DFT results

formula	symmetry	system	functional	quadrupole coupling eQVzz/h of ⁶⁹Ga [MHz]	net spin on the atom (in its Voronoi cell) [electrons]
wurtzite gallium mononitride	No. 186	defect pair of Ga-site Ge and Ga-site Li, charge +1, spin 1, about C1 symmetry, nucleus: Ga with 4 N at 1.93 to 1.95 Å, 3.88 Å from the atom with the most spin	DD-PBE0 on HSE06 geometries	13.4	-0.004